When the aqueous-phase attack of the HF₂⁻ ion that cleaves the Si–N bond of Si(NH₂)₂F-NH₂ (a cluster representing silicon nitride) (3 further explicit waters, etchant at 1 mol/L, an alternative to the lowest path found, associative path) is calculated with ωB97M-V/SMD//B3LYP-D4 (remark: this method missed its lab check; ωB97M-V's Si-N barriers are far below those from measured etch rates), the ΔG‡ at 25 °C (maximum rise in G from the reactants or any prior minimum) is 43.1 kJ/mol.

When the reaction BuCHCH2 → C6H11* + H* (by C-H scission; BuCHCH2 = 1-hexene) on bare Ru(0001) (1.01 nm² cell) is calculated with r2SCAN+rVV10 (remark: this method missed its lab check on barriers), the activation barrier relative to the adsorbed state is 0.26 eV and the apparent barrier (transition state vs. separated reactants) is -1.90 eV.

We ran PBEsol ΔSCF on r2SCAN geometries on a complex of a N interstitial and a N interstitial (Nᵢ–Nᵢ) in AlN (charge 0, atom: N with 4 Al at 1.79 to 1.97 Å, 2.4 Å from the defect) (remark: such values missed their lab check) and found that its ΔBE(N 1s) vs. defect-free bulk is -0.52 eV.

When Si (Fd-3m) with Sb on 3.12% of the Si sites (1.5×10²¹ cm⁻³) (periodic array of neutral dopants, at the undoped r2SCAN lattice, no spin-orbit coupling) is calculated with TASK on r2SCAN geometries (remark: not checked against measurements), the εF − εc is 0.383 eV.

When the gas-phase dissociation WF2Cl → WF2 + Cl is calculated with ωB97M-V//ωB97X-D3(BJ) (remark: not checked against measurements; a ground state's spin is unsure), the BDE at 0 K is 3.82 eV.

When the initial uptake of MoO2Cl2 after the inhibitor butanethiol (100 Pa; a layer with a one-molecule gap in each cell wherever it stays) on Si(100)-(2×1), with one OH and one H on each dimer, and every OH on the same side of the row versus amorphous HfO2 with 6.7 OH per nm² (precursor at 10 Pa) is calculated with transition-state theory on r2SCAN+rVV10 (no better than guessing on published processes) (remark: this method missed its lab check on sticking probabilities; first steps on ideal surfaces, not a film's selectivity; one patch of a glass that a learned potential made; this approach missed its lab check on selectivity), the log10 of the uptake rate on hydroxylated Si over that on HfO2 (250 °C) is -2.6.

When the band of the O-H stretch of OH bonded to two Hf (the 2nd highest in wavenumber of 3 such; 2 modes per cell) on HfO₂ (amorphous, surface OH: 6.7 nm⁻²) (1.2 nm² cell) is calculated with r2SCAN+rVV10 (remark: one small patch, and a learned potential made the glass), the mean bond length ⟨r⟩ of the stretching bonds is 0.961 angstrom and the Cartesian harmonic force constant k coupling the two atoms along their bond is 49.6 eV/Å².

We ran r2SCAN+rVV10 on rescaled rev-vdW-DF2 geometries on F in place of one Ti atom 4.2 Å below the Al-terminated γ-TiAl(110) surface (indices of the four-atom cell, F relaxes off the site) (remark: the same calculation in rev-vdW-DF2 missed its lab check on pure metals; the slab may have a lower magnetic state) and found that its substitution energy ΔE_sub (F source: HF gas minus 0.5 H₂, Ti sink: solid Ti) is 1.64 eV.

We ran r2SCAN+rVV10 on wurtzite GaN with 12.5% Zn on the cation sublattice compensated by V_N on 4.17% of N sites (stress-free, one quasi-random Ga42Zn6N46 cell, single domain) and found that its electronic (clamped-ion) part of the piezoelectric coefficient e33 is -0.78 C/m², its internal-strain part of the piezoelectric stress constant e33 is 1.58 C/m² and its C33 (clamped-ion) is 425 GPa.

When an adlayer of CN on Al/Ni-terminated NiAl(110) (0.94 nm² cell) is calculated with RPBE//rev-vdW-DF2 (remark: not checked against measurements), the average formation energy per adsorbate at a coverage of 1.1 nm⁻², relative to gas-phase CH₄, NH₃ and H₂ is 2.97 eV, the average formation energy per adsorbate at a coverage of 3.2 nm⁻², relative to gas-phase CH₄, NH₃ and H₂ is 2.99 eV, the average formation energy per adsorbate at a coverage of 4.3 nm⁻², relative to gas-phase CH₄, NH₃ and H₂ is 2.98 eV, the average formation energy per adsorbate at a coverage of 6.4 nm⁻², relative to gas-phase CH₄, NH₃ and H₂ is 2.99 eV, the average formation energy per adsorbate at a coverage of 8.5 nm⁻², relative to gas-phase CH₄, NH₃ and H₂ is 3.17 eV and the average formation energy per adsorbate at a coverage of 9.6 nm⁻², relative to gas-phase CH₄, NH₃ and H₂ is 3.28 eV.

We ran transition-state theory on optB88-vdW//r2SCAN+rVV10 on SiHCl3 adsorbed on Cl-capped silicon (100)-(2×1) surface, one Cl on each atom of the dimers (1.18 nm² cell, gas at 10 Pa) (remark: not checked against measurements) and found that its log10 of the fractional coverage of physisorbed or chemisorbed intact molecules in equilibrium with the gas at 250 °C, not counting reactions is -9.0.

We ran LAK on r2SCAN geometries on an O atom (bonded to 1 In and 3 Zn; 3.49 Å from the defect) at an O vacancy holding one H (charge -1; as H on metal; the missing O was bonded to 2 In and 2 Zn; nearest metals In at 1.5 Å, In at 2.1 Å, Zn at 2.5 Å, Zn at 2.6 Å and Ga at 3.9 Å) in InGaZnO₄ in a low-density amorphous state at 5.24 g/cm³ (remark: such values missed their lab check; a learned potential made the glass; metals trap two of the electrons, and in HSE06 such forms are almost never as stable as charge +1) and found that its ¹⁷O NMR quadrupolar coupling parameter C_Q is 2.77 MHz.

When the reaction Cl* + H* → HCl(g) (recombinative desorption) at the two atoms of one dimer (Ge-Cl and Ge-H) on otherwise clean silicon (001)-(2×1) surface (2.36 nm² cell) is calculated with transition-state theory on HSE06-D3(BJ)//r2SCAN+rVV10 (remark: r2SCAN+rVV10 missed its lab check on barriers; the products lie above the transition state), the log k (base 10, s⁻¹), 400 °C is 1.1, the log k (base 10, s⁻¹), 600 °C is 3.9, the log k (base 10, s⁻¹), 800 °C is 5.6 and the log k (base 10, s⁻¹), 1000 °C is 6.8.

We ran r2SCAN ΔSCF on r2SCAN+rVV10 geometries on a B atom (in BCl2; bonded to 2 Cl, and to O of the surface) of reacted BCl3 (split into BCl2 (on O) and Cl (on Si)) on am-SiO₂ with a surface F concentration of 4.1 at./nm² (coverage 0.69 per nm²) (remark: its lab check passed, but had no case like this; one small patch, and a learned potential made the glass; the surface is metastable, as it has a lower form; other products may be lower) and found that its B 1s BE (vs. E_vac of the adsorbate-free surface, one-point calibration to experiment) is 199.64 eV.

When F on O's site in amorphous In-Zn oxide (In:Zn = 1:5) (at an O site originally bonded to Zn at 1.90 Å, Zn at 1.91 Å, Zn at 1.92 Å, In at 2.30 Å, Fermi level at the conduction band minimum, against ½F2 and ½O2) is calculated with DD-PBE0 (remark: a learned potential made the glass; not checked against measurements; one site in one model; may include the glass's own relaxation), the formation energy of the defect in the +1 charge state is -0.35 eV.

When H2 adsorbed on a free monolayer of MoS2 (coverage 0.72 per nm², intact) is calculated with r2SCAN+rVV10, the surface distortion energy is 0.00 eV, the adsorbate strain energy (distortion/interaction analysis) is 0.00 eV, the interaction energy between the distorted adsorbate and distorted surface is -0.03 eV, the E_ads,nl (nonlocal dispersion part of the adsorption energy) is -0.03 eV, the ΔE_ZPE on adsorption is 0.01 eV and the harmonic wavenumber of the highest-frequency adsorbate mode is 4411 1/cm.

When IrBr⁻ formation by gas-phase elimination of atomic O from IrOBr⁻ is calculated with ωB97M-V//ωB97X-D3(BJ) (remark: not checked against measurements; a ground state's spin is unsure), the E_diss at 0 K is 5.71 eV.

We ran r2SCAN+rVV10 on yttrium-doped HfO₂ in the polar Pca2_1 phase, Y on 6.25% of cation sites with compensating V_O on 1.56% of O sites ((001) film at +3% biaxial strain, one quasi-random Hf30Y2O63 cell, single domain, axis 1 the long one and 3 along the polarization as counted from fluorite) (remark: not checked against measurements) and found that its C44 is 81 GPa, its C55 is 43 GPa and its C66 is 87 GPa.

When the gas-phase dissociative electron attachment e⁻ + SnMe(NH2)2 → SnMe(NH2)⁻ + NH2 is calculated with ωB97M-V//ωB97X-D3(BJ) (remark: not checked against measurements), the minimum energy thermochemically required for the reaction at 0 K is 1.28 eV.

We ran DFT (r2SCAN) on a Ga atom (bonded to 4 O; 3.13 Å from the defect) at interstitial H (charge -1; as a hydroxyl; nearest metals Zn at 2.4 Å, Zn at 2.5 Å, Zn at 2.8 Å, In at 2.9 Å and Ga at 2.9 Å) in non-crystalline In–Ga–Zn oxide with [In]:[Ga]:[Zn] = 1:3:2 (remark: such values missed their lab check; a learned potential made the glass; metals trap two of the electrons, and in HSE06 such forms are almost never as stable as charge +1) and found that its quadrupole interaction constant C_Q of the ⁷¹Ga nucleus is -12.4 MHz and its asymmetry parameter η of the electric field gradient tensor is 0.26.

When subsurface interstitial H under the Ni-terminated δ-Ni2Si(100) surface (axes b < a < c, 1.9 H atoms/nm², most stable site 2.15 to 4.3 Å deep) is calculated with rev-vdW-DF2, the maximum atomic displacement d_max in the host is 0.15 angstrom and the strain energy in the host matrix is 0.13 eV.

When wz-Zn₀.₆₇Mg₀.₃₃O with 6.25% of the O sites vacant and no compensating defects (stress-free, one quasi-random Zn32Mg16O45 cell) is calculated with DFT (PBEsol) (remark: the same calculation in r2SCAN+rVV10 missed its lab check), the ε∞,⊥ is 4.38 and the out-of-plane optical dielectric constant (parallel to c) is 4.50.

When the gas-phase dissociative electron attachment e⁻ + Cu(vtms) → Cu⁻ + SiMe3(vinyl) (vtms: vinyltrimethylsilane) is calculated with r2SCAN-D4//ωB97X-D3(BJ) (remark: not checked against measurements), the minimum energy thermochemically required for the reaction at 0 K is -0.54 eV.

We ran r2SCAN-D4//ωB97X-D3(BJ) on Se–O bond cleavage on electron attachment to gas-phase SeO giving O⁻ and neutral Se (remark: not checked against measurements) and found that its minimum energy thermochemically required for the reaction at 0 K is 3.17 eV.

We ran DFT (r2SCAN) on the bcc Mo(110) / 3 atomic planes of N-terminated rock-salt TiN(111) / fcc Cu(111) junction (listed from the bottom up, matched at 10:9:12 surface cells, strained by up to 1.9%, each crystal's close-packed rows turned from the last one's by 0° then 29°) (remark: this method missed its lab check; an idealized interface) and found that its adhesion energy Wad between the bottom Mo and the TiN film is 8.17 J m⁻² and its Wad between the TiN and the upper Cu is 2.14 J m⁻².

We ran PBE0-D3(BJ)//ωB97X-D3(BJ) on gaseous CCl2BrI (name: bromodichloroiodomethane) and found that its IE_v is 9.52 eV.

When SiCl₃CH₂CHCH₂* → SiCl₂CH₂CHCH₂* + Cl* on the Si-terminated CoSi₂(111) surface is calculated with harmonic transition-state theory on RPBE//rev-vdW-DF2 (remark: the reactant is unbound in this method, so this means little), the log10(kf/s⁻¹) at 200 °C is -0.4, the log10(kf/s⁻¹) at 300 °C is 1.8 and the log10(kf/s⁻¹) at 400 °C is 3.4.

When gaseous AgCl(PMe3) (name: chloro(trimethylphosphine)silver) is calculated with r2SCAN-D4//ωB97X-D3(BJ) (remark: not checked against measurements; the ion is at best metastable; a dipole-bound anion wouldn't show in this basis), the adiabatic electron affinity is -0.09 eV.

When the gas-phase dissociative electron attachment e⁻ + 4-FC6H4NH2 → C6H6N (SMILES Nc1cc[c]cc1) + F⁻ (parent molecule: 4-fluoroaniline) is calculated with PBE0-D3(BJ)//ωB97X-D3(BJ) (remark: not checked against measurements), the minimum energy thermochemically required for the reaction at 0 K is 2.14 eV.

We ran r2SCAN+rVV10 on the reaction Si-C + H2 → Si-H + H-C of one molecule with one Si-C bond in hydrogenated amorphous silicon carbonitride (SiCN:H) with 39% H (modelled as Si36N22C28H54) (at one 1.92 Å bond picked as typical, with the attacked Si bonded to 2 N and 2 C, and the leaving C to 4 Si at angles of 98°, 106° and 108° to the bond, with the molecule beside it, before it reacts) (remark: the glass is a bond-switching model) and found that its partial charge of the attacked silicon from Bader analysis is 2.90 e, its Bader charge on the leaving C atom is -2.71 e, its q_Bader(attacking H of the molecule) is 0.01 e and its partial charge (Bader) on the transferred H is -0.02 e.

When an O atom (of a hydroxyl; neighbours In at 2.15 Å (which has 6 O), In at 2.19 Å (5 O); H at 0.972 Å; 0.97 Å from the defect) at interstitial H (charge -1; as a hydroxyl; nearest metals In at 2.6 Å, In at 2.6 Å, In at 3.2 Å, Ga at 3.2 Å and In at 3.3 Å) in amorphous In-Ga oxide (In:Ga = 3:1) is calculated with LAK ΔSCF on r2SCAN geometries (remark: a learned potential made the glass; it may ionize in a larger cell; metals trap two of the electrons, and in HSE06 such forms are almost never as stable as charge +1; without the cell's charged background, about 0.2 eV higher per unit of positive charge), the O 1s BE shift vs. mean O BE of the defect-free film is 1.03 eV.

When CH3C(N)(O)N adsorbed on Cu(111) is calculated with rev-vdW-DF2, the d(C–O) in the adsorbate is 1.44 angstrom.